Formula  Space group  Functional  Crystal density [g/cm3]  Formation energy with respect to competing phases [meV/atom]  Cohesive energy (E_coh) [eV/atom]
LiTaMoO₆  No. 60  DFT (r2SCAN)  6.32  50  6.10